Computed values

ferroelectric orthorhombic hafnium oxide, carbon on the oxygen site (CO), charge +3, spin 1/2, on the O site with 4 Hf at a mean 2.18 Å, about C1 symmetry, nucleus: Hf with 7 O at 2.03 to 2.28 Å, 4.77 Å from the atom with the most spin / PBEsol on HSE06 geometries (remark: the electron may be partly the host's own) / atomic spin population (Voronoi partitioning): 0.006 electrons
Ga-O bond-breaking step in the aqueous HCl etching of In, Ga, Zn or Sn oxide (e.g. IGZO or ITO, modeled by the Ga(OH)2(H2O)-OSn(OH)3 cluster), 3 additional explicit water molecules, 1 M preassociated etchant, incoming ligand binds to the metal first / LC-ωPBE-D3(BJ)/SMD//B3LYP-D4 (remark: this method missed its lab check; the change with temperature is unreliable; the vibrations don't confirm a saddle; the metal has fewer neighbors than in many solids, so may react far more easily than its film; the metal may hold too few waters; ωB97M-V's barriers on metals are below measured ones; forms with a further bridge, which can be much lower, were left out) / log10 of the reaction rate per bond in 1/s from the Eyring equation at 80 °C with the preassociated etchant complex at 1 M: 9.9